CsCl-type CsI (space group Pm-3m) by r2SCANh → calculated minimum direct band gap 5.231 eV; vs expt.: band gap 6.3 eV (B2 (CsCl-type))
tetragonal ordered Ba0.5Ca1.5AlNbO6 (space group I4mm, No. 107) by HSE06@PBE → calculated minimum direct band gap 2.977 eV